Simulation summary

HISS run on orthorhombic HfTi2GeO8 (Immm, #71) finished: theoretical band gap = 4.30 eV
r2SCAN run on rhombohedral CoCuAl3 (R3m, #160), neutral vacant aluminum site (next to 9 Al and 3 Cu), pure-element reservoirs, 35-atom supercell (remark: doubtful) finished: formation energy = 0.98 eV
PBEsol run on orthorhombic ordered K2Na0.75Li0.25P (Imm2, #44) finished: hole mass (harmonic mean over directions) = 0.913 m_e, energy of mixing from K2NaP and K2LiP in the P63/mmc structure = 5.485 meV/atom
SCAN+rVV10 run on rhombohedral Rh4Bi3PS4 (R3, #146) finished: onset of strong absorption (10 per μm) = 1.231 eV, reflectance at 589 nm = 50.44 %, refractive index at 589 nm = 4.266, extinction coefficient at 589 nm = 2.588, refractive index at 193 nm = 1.316, extinction coefficient at 193 nm = 1.893
PET-MAD-S 1.6 (machine-learned potential) run on monoclinic IrIn (C2/m, #12), (010) surface, 4.4 Å slab finished: surface energy = 1.24 J/m²
HSE06 run on tetragonal Zr2Co (I4/mcm, #140) finished: density of states within about 0.4 eV of the Fermi level = 0.712 states/eV per atom, elastic constant C11 = 168.3 GPa, elastic constant C12 = 171.4 GPa, elastic constant C13 = 65.61 GPa, elastic constant C33 = 216.6 GPa, elastic constant C44 = 33.57 GPa
LDA run on IrO2, (100) film, thickness ≈ 9 Å, S substituted for the outermost O finished: work function = 5.60 eV
r2SCAN run on monoclinic Ca2V2O7 (C2/m, #12) finished: volume = 14.7 Å³ per atom